Simulation summary

Compound & System & Functional & Zero-point energy correction to the reaction energy, from separated reactants to product [eV] \\
\hline
H-terminated Si(100)-(2×1), one H per dimer atom & etch step F2(g) → F (on a further Si and a further Si) + F (on the site's own Si), with the surface's Si-Si parted (the first reaction of F2 near the Si-Ge dimer bond of (*Ge)2(*GeH)SiH; Ge in place of three of the site's Si neighbours), 1.18 nm² slab cell & r2SCAN+rVV10 & 0.05 \\